{"formula": "cubic Au4LaZn", "sg": "No. 216", "xc": "r2SCAN", "density [g/cm³]": 13.39, "mean distance to the nearest neighbour [Å]": 2.940, "lattice constant a [Å]": 7.896, "mean distance from the Au site to its 6 nearest neighbours [Å]": 2.792}
{"formula": "rhombohedral HgMg2Se4Zn", "sg": "No. 160", "xc": "r2SCAN", "density [g/cm³]": 5.000, "mean distance to the nearest neighbour [Å]": 2.543, "lattice constant a [Å]": 4.197, "lattice constant c [Å]": 41.17, "mean distance from the Se site to its 4 nearest neighbours [Å]": 2.573}
{"formula": "orthorhombic ordered In0.25Al0.75As", "sg": "No. 25", "xc": "r2SCAN", "density [g/cm³]": 4.262, "mean distance to the nearest neighbour [Å]": 2.476, "lattice constant a [Å]": 4.085, "lattice constant b [Å]": 8.181, "lattice constant c [Å]": 5.776, "mean distance from the As site to its 4 nearest neighbours [Å]": 2.505}
{"formula": "trigonal As2Cd2CsRb", "sg": "No. 164", "xc": "r2SCAN", "density [g/cm³]": 4.858, "mean distance to the nearest neighbour [Å]": 3.039, "lattice constant a [Å]": 4.568, "lattice constant c [Å]": 11.22, "mean distance from the Cd site to its 3 nearest neighbours [Å]": 2.637}